Calculated properties

crystal & system & method & remark & average interatomic distance in the bonds that stretch [Å] \\
\hline
low-cristobalite SiO2(101) (single-silanol coverage: 4.9 nm⁻²) & band of the Ru-O stretch of OH bonded to Ru (mixed with the skeletal bend at C bonded to O and Ru; skeletal bend at Ru bonded to two C and three O; one mode per cell) at the reacting site after the step O-Ru(C5H5)(CO)2* + H2O → O-Ru(OH)(CO)2* + CpH (earlier: RuCpEt(CO)2 binds at O-H and loses Et as C2H6), slab model with a cell area of 1.6 nm² & PBEsol & the product may have lower forms & 2.038 \\